DFT results

At the DFT-PBEsol level, FePtAgNi5 (P4/mmm, No. 123) (remark: without LO-TO splitting) shows a highest-frequency Γ mode without LO–TO splitting of 283 1/cm.

At the DFT-PBEsol level, Gd3AlC (Pm-3m, No. 221) ((001) biaxial strain, ε = -1.2%) (remark: without LO-TO splitting) shows a highest-frequency Γ mode without LO–TO splitting of 291 1/cm.

At the DFT-PBEsol level, Cd2Zn (C2/m, No. 12) (remark: without LO-TO splitting) shows a highest-frequency Γ mode without LO–TO splitting of 166 1/cm.

At the DFT-HSE06 level, CsRb2LiF4 (Imm2, No. 44) (remark: without LO-TO splitting) shows a highest-frequency Γ mode without LO–TO splitting of 360 1/cm.